| formula | symmetry | system | method | remark | isotropic ¹⁷O hyperfine coupling a [MHz] | axial ¹⁷O hyperfine coupling b (A∥ = a + 2b) [MHz] |
|---|---|---|---|---|---|---|
| α-quartz SiO2 | P3221 | Tc on Si's site, charge 0, spin 1/2, about C2 symmetry, nucleus: O with 1 Si at 1.62 Å and 1 Tc at 1.85 Å, 1.85 Å from the atom with the most spin, mean of 2 alike | r2SCAN on HSE06 geometries | the ground state is unsure; in a test radical the isotropic part was over 25% off the all-electron value | -6.28 | -9.23 |